DFT results

Crystal & Case & Functional & Remark & Isotropic ⁶⁷Zn hyperfine coupling [MHz] & Principal ⁶⁷Zn hyperfine value (smallest in size) [MHz] & Principal ⁶⁷Zn hyperfine value (middle in size) [MHz] & Principal ⁶⁷Zn hyperfine value (largest in size) [MHz] \\
\hline
a-InGaZnO$_{4}$ at a low density of 4.75 g/cm³ & Zn atom (neighbours O at 1.79, 1.82 and 2.27 Å; nearest metal Zn at 2.90 Å; 2.9 Å from the defect) at an O vacancy (charge +1; the missing O was bonded to 1 In, 1 Ga and 2 Zn; nearest metals Zn at 2.1 Å, Ga at 2.2 Å, In at 2.4 Å, Zn at 2.9 Å and Zn at 2.9 Å) & HSE06 on r2SCAN geometries & not checked against measurements; a learned potential made the glass; the isotropic part lacks core polarization; this form is never the stable one in HSE06 & -20.2 & -18.2 & -19.0 & -23.3 \\